DFT results

| Formula | Symmetry | Functional | Result |
|---|---|---|---|
| BaPd4In6 | I-42m | r2SCAN | ε2^inter(0.5 eV) 39; ε2^inter(0.75 eV) 26; ε2^inter(1 eV) 22; ε2^inter(1.25 eV) 37; ε2^inter(1.5 eV) 28; ε2^inter(2 eV) 28 |
| Zr2Cu3Al | P63/mmc | r2SCAN | ε2^inter(3 eV) 9.1; ε2^inter(5 eV) 8.0 |